DFT results

* hexagonal SrAuAs [P-6m2], neutral O interstitial (O_i), 36-atom cell, chemical potentials of the pure elements: SevenNet-0 (machine-learned potential) formation energy -2.04 eV